Calculated properties

At the MS-B86bl level, Sr4Ta2PN5 (space group P1) (close pair) shows a calculated largest E_g near the Fermi energy of 2.055 eV and a calculated E_gap (HOMO-LUMO) of 2.055 eV.

According to r²SCAN+D3(BJ), Ag3PTe4 (space group Pmn21) has a calculated largest E_g near the Fermi energy of 0.405 eV and a calculated E_gap (HOMO-LUMO) of 0.148 eV.